Computed values

With transition-state theory on r²SCAN+rVV10, we obtain for the reaction Hf(NMe2)4 → Hf(NMe2)3* + NMe2* (Hf(NMe2)4 = tetrakis(dimethylamido)hafnium) at a full inhibitor layer of phenylphosphonic acid (bound by PhPO3H2 → PC6H6O3* + ½ H2; 2.0 per nm²) on clean W(110) (surface cell area 1.48 nm², p = 10 Pa) (remark: not checked against measurements; from a constrained structure, not a true saddle; other bonds change too; with estimated vibrations) a log10 of the site-normalized net reaction rate in s⁻¹ at 150 °C, with competing channels neglected of -20.9, a log10 of the site-normalized net reaction rate in s⁻¹ at 250 °C, with competing channels neglected of -18.2 and a log10 of the site-normalized net reaction rate in s⁻¹ at 350 °C, with competing channels neglected of -16.4.
With rev-vdW-DF2//r²SCAN+rVV10, we obtain for HfCl4 adsorbed on a full inhibitor layer of butylphosphonic acid (bound by BuPO3H2 → PC4H10O3* + ½ H2; 5.4 per nm²), less one molecule per cell, on clean Co(0001) (lateral cell area: 1.47 nm²) (remark: not checked against measurements) an E_ads of the molecule (negative = bound) of -0.49 eV.
Calculations on dicarbonyl(methylcyclopentadienyl)(nitrosyl)molybdenum adsorbed on a full inhibitor layer of acetic acid (bound by AcOH + OH* → C2H3O2* + H2O; 3.4 per nm²), less one molecule per cell, on amorphous SiO2 with 4.1 OH per nm² (1.45 nm² cell) with r²SCAN+rVV10 (remark: not checked against measurements; one patch of a glass that a learned potential made; the slab has a lower form) yield an E_ads of the molecule (negative = bound) of -0.78 eV.
With optB88-vdW//r²SCAN+rVV10, we obtain for the reaction [C7H5O2]* + Ru(tmm)(CO)3 → [C7H5O2]Ru(tmm)(CO)2* + CO (Ru(tmm)(CO)3 = tricarbonyl(trimethylenemethane)ruthenium) at a full inhibitor layer of benzoic acid (bound by PhCOOH → C7H5O2* + ½ H2; 1.9 per nm²) on clean Ru(0001) (lateral cell area: 1.57 nm²) (remark: not checked against measurements; an unconfirmed saddle) an apparent barrier (transition state vs. separated reactants) of 1.02 eV and a barrier height measured from the adsorbed state of 1.75 eV.
Calculations on the reaction [C4H9S]* + HfCl4 → Cl* + [C4H9S]HfCl3 at a full inhibitor layer of butanethiol (bound by BuSH + NH2* → C4H9S* + NH3; 3.8 per nm²), less one molecule per cell, on monoclinic HfO2(001) (aminated, bridging NH2: 3.8 nm⁻², bridging OH: 3.8 nm⁻²) (lateral cell area: 1.06 nm²) with optB88-vdW//r²SCAN+rVV10 (remark: not checked against measurements; in the adsorbed product the ligand only bridges to the surface; the slab has a lower form) yield a reaction energy before product desorption, relative to the separated reactants of -1.19 eV.
Calculations on the reaction AlHMe2 → C2H6Al* + H* (by C-H scission, on the surface's metal atoms; AlHMe2 = hydridodimethylaluminium) at a full inhibitor layer of butanethiol (bound by BuSH → C4H9S* + ½ H2; 5.6 per nm²) on bare TiN(100) (1.78 nm² cell) with rev-vdW-DF2//r²SCAN+rVV10 (remark: not checked against measurements; an unconfirmed saddle; other bonds change too; the inhibitors move aside, over an unknown barrier; the reference layer relaxed to a lower form) yield an apparent barrier (transition state vs. separated reactants) of 1.91 eV and a ΔETS = ETS(with inhibitor) − ETS(without inhibitor), best site on each surface of 2.30 eV.
With transition-state theory on HSE06-D3(BJ)//r²SCAN+rVV10, we obtain for the reaction Ge-H* + RuO4 → Ge-(RuO4·H)* on OH/H-terminated Si0.5Ge0.5(100) (Si-OH and Ge-H on every dimer, alternating from side to side along the row) (surface cell area 1.22 nm², p = 10 Pa) (remark: r2SCAN+rVV10 missed its lab check on sticking probabilities; a lower, reacted state exists; an electron probably moves on adsorption; its electronic state is in doubt; one random arrangement of the alloy) a kB T² d ln k/dT for the reaction from the adsorbed state at 250 °C of 0.10 eV and a log k (base 10, k in s⁻¹) for the surface reaction from the adsorbed state at 250 °C of 11.0.
Calculations on the reaction HfCp(NMe2)3 → Hf(C5H5)(NMe2)2* + NMe2* (HfCp(NMe2)3 = (cyclopentadienyl)tris(dimethylamido)hafnium) at a full inhibitor layer of isopropanol (bound by iPrOH → C3H7O* + ½ H2; 3.4 per nm²), less one molecule per cell, on clean Cu(111) (lateral cell area: 1.48 nm²) with optB88-vdW//r²SCAN+rVV10 (remark: not checked against measurements; a lower path may exist; the inhibitors move aside, over an unknown barrier) yield an apparent barrier (transition state vs. separated reactants) of 1.24 eV, a barrier height measured from the adsorbed state of 2.52 eV and a ΔETS = ETS(with inhibitor) − ETS(without inhibitor), best site on each surface of 1.63 eV.
Calculations on the reaction [C2H3O2]* + HfCl4 → Cl* + [C2H3O2]HfCl3* at a full inhibitor layer of acetic acid (bound by AcOH → C2H3O2* + ½ H2; 5.2 per nm²) on bare cubic TaN(100), distorted (1.54 nm² cell, gas at 10 Pa) with transition-state theory on rev-vdW-DF2//r²SCAN+rVV10 (remark: not checked against measurements; its electronic state is in doubt; the ideal slab's distortion is peculiar to this cell; with estimated vibrations) yield a kB T² d ln k/dT for the reaction from the adsorbed state at 250 °C of 1.03 eV, a log k (base 10, k in s⁻¹) for the surface reaction from the adsorbed state at 250 °C of 1.7 and a log10 of the forward rate per site in s⁻¹ at 250 °C, ignoring the reverse reaction of -8.9.
With transition-state theory on ωB97M-V//r²SCAN+rVV10, we obtain for the reaction O-H* + SiMe2(C2H4CF3)(NMe2) → O-SiMe2(C2H4CF3)* + HNMe2 (SiMe2(C2H4CF3)(NMe2) = (dimethylamino)dimethyl(3,3,3-trifluoropropyl)silane) on amorphous Al2O3 with 7.2 OH per nm² (1.11 nm² cell, gas at 10 Pa) (remark: r2SCAN+rVV10 missed its lab check on sticking probabilities; a higher saddle may lie on the way; one patch of a glass that a learned potential made; the saddle covers only part of the step; the slab has a lower form) a log10(k_rev/s⁻¹) at 250 °C of -3.0.
Calculations on the reaction Ru(acac)3 → RuC15H21O6* (in which its C bonds to the surface's O; Ru(acac)3 = tris(acetylacetonato)ruthenium) on hydroxylated m-ZrO2(-111) surface (4.5 bridging OH/nm²) (surface cell area 1.33 nm², p = 10 Pa) with transition-state theory on HSE06-D3(BJ)//r²SCAN+rVV10 (remark: r2SCAN+rVV10 missed its lab check on sticking probabilities; a lower, reacted state exists; crowded by its periodic images) yield a log k (base 10, k in s⁻¹) for the surface reaction from the adsorbed state at 250 °C of 6.0.
With optB88-vdW//r²SCAN+rVV10, we obtain for the reaction O-H* + Ru(C6H6)(chd) → O-Ru(chd)(C6H6·H)* (Ru(C6H6)(chd) = (benzene)(1,3-cyclohexadiene)ruthenium) on OH/NH-covered β-Si3N4(0001), with 6.0 OH nm⁻² and 6.0 NH nm⁻² (lateral cell area: 1.50 nm²) (remark: not checked against measurements; the slab has a lower form) a reaction energy before product desorption, relative to the separated reactants of 0.06 eV.
Calculations on the initial uptake of bis(acetylacetonato)dicarbonylruthenium with no inhibitor on clean ruthenium (0001) versus OH-terminated amorphous Al2O3 (7.2 OH/nm²) (precursor pressure of 10 Pa) with transition-state theory on rev-vdW-DF2//r²SCAN+rVV10 (no better than guessing on published processes) (remark: this method missed its lab check on sticking probabilities; first steps on ideal surfaces, not a film's selectivity; one patch of a glass that a learned potential made; the slab has a lower form; this approach missed its lab check on selectivity; uptake on Ru(0001) may be too high) yield a log10 of the uptake rate ratio of Ru(0001) to Al2O3 at 150 °C of 13.6, a log10 of the uptake rate ratio of Ru(0001) to Al2O3 at 250 °C of 11.8 and a log10 of the uptake rate ratio of Ru(0001) to Al2O3 at 350 °C of 10.9.
Calculations on MoCl5 adsorbed on Si(110) slab with one H adsorbed on each Si atom of the top layer (surface cell area 1.25 nm², p = 10 Pa) with transition-state theory on rev-vdW-DF2//r²SCAN+rVV10 (remark: not checked against measurements) yield a log10 θ_mol,eq (fractional, non-reactive) at 250 °C of -9.0.
Calculations on the reaction Ru(dmbd)(CO)3 → Ru(dmbd)(CO)2* + CO* (Ru(dmbd)(CO)3 = tricarbonyl(2,3-dimethylbutadiene)ruthenium) on bare NiSi(010), in the setting Pnma, whose b is the shortest axis (1.13 nm² cell) with optB88-vdW//r²SCAN+rVV10 (remark: r2SCAN+rVV10 missed its lab check on barriers; a lower, reacted state exists; includes a rearrangement of the surface; the slab has a lower form) yield a barrier height measured from the adsorbed state of 0.44 eV.
Calculations on the reaction Mo(NtBu)2(NMe2)* + H2 → MoH(NtBu)(NHtBu)(NMe2)* (with further changes of bonds) on O-bound bis(tert-butylimido)(dimethylamido)molybdenum fragment from the reaction of Mo(NtBu)2(NMe2)2 with surface O-H (byproduct HNMe2) on amorphous TiO2 having 4.1 OH per nm² (lateral cell area: 1.46 nm²) with HSE06-D3(BJ)//r²SCAN+rVV10 (remark: not checked against measurements; one patch of a glass that a learned potential made; other bonds change too; the precursor's own reaction is doubtful) yield a barrier height measured from the adsorbed state of 0.47 eV, an apparent barrier (transition state vs. separated reactants) of 0.31 eV and an energy change from isolated reactants to adsorbed products, surface annealed of -1.17 eV.